S on Zn's site in zinc-blende ZnS (space group F-43m) (charge 0, C3v symmetry) was studied in PBEsol at r2SCAN's lattice (remark: the structure may be metastable in r2SCAN; the structure changed as it relaxed; may depend on the cell's size and k-points), where its average distance between the defect S atom and 3 neighboring S atoms equals 2.340 Å.